DFT results

Calculations on Na₂GaAlO₄ (space group Pc) with DFT (PBEsol) yield a ρ_calc of 3.348 g cm⁻³, a mean NN distance of 1.922 Å, a lattice parameter a of 5.272 Å, a unit-cell edge length b of 7.108 Å, a cell length c of 5.471 Å and a cell angle beta (conventional cell) of 90.08 degrees.
With DFT (PBEsol), we obtain for MgGa₂S₂Se₂ (space group C2) a ρ_calc of 3.930 g cm⁻³, a mean NN distance of 2.348 Å, a lattice parameter a of 7.832 Å, a unit-cell edge length b of 10.40 Å, a cell length c of 5.526 Å and a cell angle beta (conventional cell) of 133.6 degrees.
Calculations on Ge2ZrNbO6 (space group P4/mmm) with DFT (r2SCAN) yield a ρ_calc of 5.303 g cm⁻³, a mean NN distance of 2.162 Å, a lattice parameter a of 4.058 Å, a cell length c of 8.088 Å and an average nearest-neighbor distance at the 6-coordinate Nb site of 2.005 Å.
Calculations on CsRbGeI₆ (space group F-43m) with DFT (PBEsol) yield a ρ_calc of 4.912 g cm⁻³, a mean NN distance of 3.039 Å, a lattice parameter a of 11.25 Å and an average nearest-neighbor distance at the 6-coordinate Ge site of 2.771 Å.
With DFT (LDA), we obtain for HgPbSTe (space group R3m) a ρ_calc of 7.246 g cm⁻³, a mean NN distance of 2.733 Å, a lattice parameter a of 4.223 Å, a cell length c of 25.26 Å and an average first-shell bond length around the Pb site of 2.982 Å.
With DFT (PBE), we obtain for Cd₂SnGeO₆ (space group R3) a ρ_calc of 7.226 g cm⁻³, a mean NN distance of 2.010 Å, a lattice parameter a of 5.464 Å, a cell length c of 13.66 Å and an average nearest-neighbor distance at the 3-coordinate Cd site of 2.210 Å.
Calculations on LiLuO2 (space group R-3m) with DFT (PBE) yield a ρ_calc of 7.485 g cm⁻³, a mean NN distance of 2.263 Å, a lattice parameter a of 3.295 Å, a cell length c of 15.14 Å and an average nearest-neighbor distance at the 6-coordinate Li site of 2.324 Å.
Calculations on Ni7Al2Pb2 (space group P-6m2) with DFT (PBEsol) yield a ρ_calc of 9.732 g cm⁻³, a mean NN distance of 2.414 Å, a lattice parameter a of 4.177 Å, a cell length c of 9.928 Å and an average nearest-neighbor distance at the 10-coordinate Pb site of 2.656 Å.